Computed values

At the r²SCAN+rVV10 level, the reaction O-AlMe(OiPr)* + NH2 → O-Al(OiPr)(CH2)* + NH3 (hydrogen abstraction by a radical; following O-H* + AlMe2(OiPr) → O-AlMe(OiPr)* + CH4; the grafted Al is bonded to one O and one OH of the surface) on α-cristobalite SiO<sub>2</sub>(101) surface with 4.9 single silanol groups/nm² (simulation cell of area 1.63 nm²) (remark: not checked against measurements; a higher saddle may lie on the way; a lower path may exist; depends by tenths of an eV on whether the radical is hydrogen-bonded; depends on whether the radical takes a hydrogen bond) shows a transition-state energy above the adsorbed reactants of 0.95 eV.